We ran dielectric-dependent PBE0 on Si covered by amorphous B0.9Hf0.1O1.55 (remark: a learned potential made the glass; this method failed its lab check) and found that its calculated E_g of the dielectric is 9.469 eV.
When GaN covered by amorphous Sn0.6Hf0.4O1.45N0.36 is calculated with dielectric-dependent PBE0 (remark: a learned potential made the glass), the calculated E_g of the dielectric is 2.698 eV.